DFT results

* DyLuS3 (Pnma): r²SCAN density 6.93 g/cm³, energy above competing phases 20 meV/atom
* PdHf2S6 (P-3m1): r²SCAN+rVV10 density 5.73 g/cm³, energy above competing phases 48 meV/atom, cohesive energy 5.31 eV/atom
* Zn3AsI3 (Pm): r²SCAN density 4.95 g/cm³, energy above competing phases -6 meV/atom, cohesive energy 2.13 eV/atom
* cubic Ag2MoO4: r²SCAN density 6.21 g/cm³, energy above competing phases -25 meV/atom, cohesive energy 4.56 eV/atom [measured: density 6.18 g/cm³ (cubic, 298 K)]